Computed values

formula	space group	system	method	remark	result	lab value
ScTaO4	#65	-	DFT-PBEsol	-	bulk modulus 203 GPa	-
Mn2ZnS3	#12	chemically ordered, Immm	PET-OMat-S (machine-learned potential)	not the ground state	volume 17.2 Å³ per atom	-
YTaO4	#12	-	MACE-MPA-0+D3(BJ) (machine-learned potential)	without LO-TO splitting	highest zone-center phonon frequency 821 cm⁻¹	YTaO4 (M fergusonite (monoclinic)): highest zone-centre phonon 825 cm⁻¹ (Raman-active modes only, Raman spectroscopy)
Cs2MnFeS4	Imm2	-	optB88-vdW	not the ground state	net magnetic moment 0.53 μB per atom	-
10H-SiC	#156	at p = 15 GPa	DFT-r2SCAN	-	computed smallest direct gap 3.567 eV	SiC (3C, F-43m) at ambient pressure: smallest direct gap 6.0 eV (298 K)
CrTi2VC4	#12	-	DFT-r2SCAN	-	lattice constant a 9.909 Å; lattice constant b 2.970 Å; lattice constant c 5.149 Å; density 5.488 g/cm³; mean distance to the nearest neighbour 2.088 Å; β of the conventional cell 99.84 °	-
Na4ReN2S	#123	-	DFT-r2SCAN	-	lattice constant a 3.902 Å; lattice constant c 8.749 Å; density 4.215 g/cm³; mean distance to the nearest neighbour 2.321 Å	-
TiN	Fm-3m	on the lattice of ZrN	revPBE	without LO-TO splitting	highest zone-center phonon frequency 237 cm⁻¹	-
TaWCN	#25	biaxially strained by +2% in the (001) plane	TPSS	-	density of states within about 0.2 eV of the Fermi level 0.067 states/eV per atom	-
MnCoNi6	#123	-	MEAM (force field)	-	elastic constant C44 109.9 GPa	-
ZnSiO3	R32	-	MACE-MPA-0 (machine-learned potential)	-	shear modulus (Hill average) 77.61 GPa; Young's modulus (Hill average) 206.7 GPa; elastic constant C11 314.6 GPa; elastic constant C12 191.8 GPa; elastic constant C13 102.6 GPa; elastic constant C33 417.7 GPa	-
C	-	sheet, +3% uniaxial strain along a shortest lattice vector	DFT (LDA)	-	lowest optical phonon at the zone centre (negative if imaginary) 895.0 cm⁻¹	-
BaSrZrSnO6	#216	under uniaxial strain of +1.5% in the [001] direction	PET-OMat-S (machine-learned potential)	-	volume 14.7 Å³ per atom	-
ordered ReS1.5Se0.5	-	2D sheet	vdW-DF-cx	-	computed band gap 0.00 eV	-
TeSe2	#96	-	RPBE	-	computed band gap 0.55 eV	-
KCaF3	#221	-	PBEsol+D3(BJ)	-	mean electron effective mass 0.55 electron masses	-
simple cubic Sn	-	at p = 4 GPa	DFT-PBEsol	-	density of states within about 0.2 eV of the Fermi level 0.519 states/eV per atom; mean Fermi velocity 13.71 10⁵ m/s	-
rock-salt GaAs	-	-	PW91	-	density of states within about 0.2 eV of the Fermi level 0.547 states/eV per atom; mean Fermi velocity 9.555 10⁵ m/s	-
CuBaH3	#221	-	DFT-PBEsol	-	lowest optical phonon at the zone centre (negative if imaginary) 57.44 cm⁻¹	-
TmNiAs	F-43m	-	DFT-PBEsol	-	density of states within about 0.2 eV of the Fermi level 3.095 states/eV per atom; mean Fermi velocity 0.559 10⁵ m/s; spin polarisation near the Fermi level -90.90 %; largest spin moment on one atom 1.526 μB	-
pyrite-type FeTe2	Pa-3	-	SevenNet-0 (machine-learned potential)	doubtful: it includes the strain energy of another functional's geometry	energy relative to the Pnnm structure 28.18 meV/atom	-
Pt3IrAl4	R3	-	DFT-PBEsol	-	lattice constant a 6.883 Å; lattice constant c 8.376 Å; density 12.83 g/cm³; mean distance to the nearest neighbour 2.565 Å; shortest distance from Pt to its first shell of neighbours 2.575 Å; longest distance from Pt to its first shell of neighbours 3.026 Å	-
Al3AsSb2	#44	-	DFT-PBE	doubtful	static dielectric constant 13.2	-
CrMoN2	#164	biaxially strained by -2% in the (10-10) plane	DFT-PBE	doubtful	lattice constant c 5.291 Å; density 8.202 g/cm³; mean distance to the nearest neighbour 2.050 Å; shortest distance from N to its first shell of neighbours 2.017 Å; longest distance from N to its first shell of neighbours 2.152 Å; strain normal to the (10-10) plane 1.437 %	-